DFT results

At the r²SCAN level, migration of the N_O–Va_O pair in zircon-type HfSiO4 (path: the lowest for long-range travel along one line, charge -1) (remark: not checked against measurements) shows an activation energy for migration of 4.06 eV.